Simulation summary

NiZnAs [F-43m] / HSE06 hybrid DFT / atomic volume: 15 Å³ per atom
Sc4LiAg3 [P4/mmm] / PET-OMAD-S (machine-learned potential) / lowest ω_opt(Γ) (< 0 if imaginary): 59.72 cm⁻¹
C11H13ClN2O [P-1], +1.5% uniaxial deformation along [100] / rVV10 (remark: doubtful) / m_h* (harmonic average over directions): 3.807 m0
PtRuNiSi3 [Pm] / r2SCAN meta-GGA / heat of formation: -0.5 eV per atom
SnPd2Te3Se3 [P3m1] / MACE-MPA-0 (machine-learned potential) / heat of formation: -0.3 eV per atom
chalcopyrite CuAlSe2 [I-42d], -1% uniaxial deformation along [001] / DFT (PBEsol) / m_h* (harmonic average over directions): 0.319 m0 / strain energy: 0.345 meV/atom / longitudinal stress in uniaxial tension (+) or compression (−): -0.492 GPa
LiNbO3-type ZnTiO3, under +1.5% shear between [0001] and [1-100] / HSE06 hybrid DFT / ⟨d_NN⟩: 1.885 Å / distance from titanium to the closest atom in its first coordination shell: 1.847 Å / longest Ti–neighbour distance in the first coordination sphere: 1.856 Å
C20H16Br4FeS8Se8 [P-1], +1% strain along [010], no Poisson relaxation / rVV10 / total magnetic moment per atom: 0.1 μB/atom
La12AlSn3 [P4/mmm] / HSE06 hybrid DFT / average DOS within approximately ±0.4 eV of the Fermi level: 0.931 states/eV per atom
Ba3HfMn2O9 [P-3m1], +3% shear strain between [0001] and [11-20] / DFT (PBEsol) (remark: doubtful) / m_h* (harmonic average over directions): 2.524 m0
Zn2SiO4 [I-42d], at 7.5 gigapascals / HLE17 / theoretical E_gap: 4.4 eV; vs experimental value: Zn2SiO4 (willemite, R-3) at ambient pressure: band gap = 5.4 eV
C20H13Br2P [P-1] / DFT-LDA / electron effective mass: 2.46 m0
MgB2O4 [I4/m] / HSE06 hybrid DFT / heat of formation: -2.5 eV per atom
Be4FeSn [F-43m] / AM05 / atomic volume: 10 Å³ per atom
RbKCdO2 [I4mm], (001) biaxial strain, ε = +1.5% / revTPSS / m_h* (harmonic average over directions): 2.287 m0 / strain energy: 0.950 meV/atom / mean in-plane stress (negative in compression): 0.536 GPa
Ca2SiS4 [P21/m] / vdW-DF-C09 (remark: doubtful: it includes the strain energy of another functional's geometry) / heat of formation: -1.8 eV per atom